First-principles data

tetragonal Sn(110) on top of tetragonal TiH₂(101), coincidence cell 2 by r²SCAN+rVV10 → work of separation (WoS) 1.22 J m-2, shortest interatomic distance across the interface 2.30 angstrom, ΔΦ (Sn relative to TiH₂) 0.378 eV
rhombohedral RbDyS₂(0001) covered by cubic SrF₂(111) by r²SCAN+rVV10 with HSE06 band edges (remark: 4f levels left out) → valence band discontinuity ΔEv (positive if higher in SrF₂) -6.86 eV, conduction band discontinuity ΔEc (positive if higher in SrF₂) -0.931 eV
Cmcm Ca3VN3(100) on P42/nmc HfO2(100), fit 2 by r²SCAN+rVV10 → work of separation (WoS) 1.39 J m-2, shortest interatomic distance across the interface 2.08 angstrom, interfacial dipole -1.07 eV
bilayer with Mo₀.₇₅W₀.₂₅S₂ on top of HfSSe by r²SCAN+rVV10 with HSE06 band edges → conduction band discontinuity ΔEc (positive if higher in Mo₀.₇₅W₀.₂₅S₂) 0.689 eV
cubic GeTe(110) on top of monoclinic Cu₂GeS₃(010) by r²SCAN+rVV10 → work of separation (WoS) 0.410 J m-2, shortest interatomic distance across the interface 2.42 angstrom, interfacial dipole -0.300 eV
monolayer phosphorene on CoSi2(111) by r²SCAN+rVV10 (remark: the sheet didn't stay whole) → unrelaxed W_sep 1.49 J m-2, interlayer distance 2.19 angstrom, contact work function 5.30 eV, vacuum level with the sheet relative to that without it -0.535 eV
β-Al₀.₇₅In₀.₅Ga₀.₇₅O₃/β-Al₁.₂₅In₀.₂₅Ga₀.₅O₃ heterostructure grown on β-Ga₂O₃(2̄01) by a dielectric-dependent hybrid+SOC → conduction band discontinuity ΔEc (positive if higher in β-Al₁.₂₅In₀.₂₅Ga₀.₅O₃) 0.550 eV, calculated band gap of β-Al₀.₇₅In₀.₅Ga₀.₇₅O₃ 4.97 eV, calculated band gap of β-Al₁.₂₅In₀.₂₅Ga₀.₅O₃ 5.96 eV
cubic InSb(110) covered by tetragonal BaTiO₃(110) by r²SCAN+rVV10 with HSE06 band edges → valence band discontinuity ΔEv (positive if higher in BaTiO₃) -2.61 eV, conduction band discontinuity ΔEc (positive if higher in BaTiO₃) 0.584 eV
cubic GaP(110) contacted by hexagonal Hf(0001) by r²SCAN+rVV10 with HSE06 band edges (remark: this method failed a lab check: a barrier's change between two metals on one substrate) → n-type barrier height 1.08 eV, p-type barrier height 1.13 eV
hexagonal Re(101̄1) on top of cubic CoSi₂(110), coincidence cell 4 by r²SCAN+rVV10 → work of separation (WoS) 4.72 J m-2, shortest interatomic distance across the interface 2.37 angstrom, ΔΦ (Re relative to CoSi₂) 0.179 eV
monoclinic Ni₃Sn₄(001) on top of cubic HoTl(100) by r²SCAN+rVV10 → work of separation (WoS) 2.81 J m-2, shortest interatomic distance across the interface 2.57 angstrom, ΔΦ (Ni₃Sn₄ relative to HoTl) 0.947 eV
Fm-3m TiN(100) on I-42m Cu2ZnGeS4(110) by r²SCAN+rVV10 with HSE06 band edges (remark: this method failed a lab check: a barrier's change between two metals on one substrate) → n-type barrier height -0.00610 eV, p-type barrier height 1.67 eV